{"formula": "Cs2ZrI6", "sg": "Fm-3m", "xc": "r²SCAN+rVV10", "average electron effective mass [mₑ]": 1.30}
{"formula": "Fr2HgPoS", "sg": "P2_1/m, no. 11", "xc": "r²SCAN+rVV10", "average volume per atom [A^3/atom]": 44.9}